{"formula": "hydroxylated bixbyite In2O3(111), with 3.4 bridging OH per nm²", "case": "surface In atom (bonded to 5 O, and to O of the adsorbate; 1.3 Å below the adsorbate-free surface's top heavy atom) beside reacted acetylacetone (enol) (split into C5H7O2 (on In) and H (on O)), coverage 0.56 per nm²", "xc": "PBEsol ΔSCF on r2SCAN+rVV10 geometries", "remark": "other products may be lower", "XPS chemical shift of In 3d5/2 from the substrate component [eV]": 0.46}